Simulation summary

* Mo(110), with half a layer of O in threefold hollows (2×1), surface Mo atom (bonded to O and 10 Mo, and to Cl of the adsorbate; 1.1 Å below the adsorbate-free surface's top heavy atom; one of 2 alike) beside reacted AlCl3 (split into AlCl2 (on O) and Cl (on Mo)), coverage 0.89 per nm²: r²SCAN+rVV10 (remark: other products may be lower) bond length Mo-O 2.07 Å, shortest bond length Mo-Mo 2.61 Å, longest bond length Mo-Mo 3.23 Å, bond length Mo-Cl (to the adsorbate) 2.64 Å